First-principles data

DFT (PBEsol) run on BaCuSeO6 (space group P312), at the lattice parameters of BaCuTeO6 finished: density of states within about 0.2 eV of the Fermi level = 0.596 states/eV per atom